Computed values

When Y2BiTe in R-3m is calculated with SG4, the density of states N(E) averaged over approximately E_F ± 0.2 eV is 0.432 states/eV per atom and the average v_F is 6.276 10⁵ m/s.

When MgMnIn4S8 in R3m is calculated with r2SCAN meta-GGA (remark: not the ground state), the a-axis length is 7.652 Å and the c lattice constant is 18.53 Å.

When GaAl3P3Sb in R3m is calculated with MACE-MPA-0 (machine-learned potential), the C44 is 35.72 GPa, the Poisson's ratio from the Hill-averaged bulk and shear moduli is 0.289 and the Vickers hardness predicted by an empirical model is 6.077 GPa.

We ran r2SCAN meta-GGA on the Ru_{Fe} defect (3-fold site) in Fe2SnBiO6 in R3 (1 of 8 replaced) (remark: not the ground state) and found that its substitution energy is 1.58 eV.

We ran r2SCAN meta-GGA on the Ti_{Zr} defect in ZrHg in P4/mmm (1 of 16 replaced) and found that its a-axis length is 3.145 Å, its c lattice constant is 4.260 Å, its average distance from the impurity site to the 12 nearest atoms is 3.069 Å and its change in average atomic volume is -0.549 %.

We ran DFT (PBEsol) on the N_{i}^{0} defect in PdBiSe in P3m1 (27-atom cell, chemical potentials of the pure elements) and found that its defect formation enthalpy ΔH_f is 1.63 eV.

We ran HSE06 hybrid DFT on NaBeSb in P4/nmm and found that its calculated energy gap is 1.01 eV.

We ran r2SCAN meta-GGA on the B_{i}^{0} defect in SiO2 in P1 (24 atoms/cell) and found that its net magnetic moment of the simulation cell (spin only) is 1 Bohr magnetons and its largest atomic spin magnetic moment is 0.354 Bohr magnetons.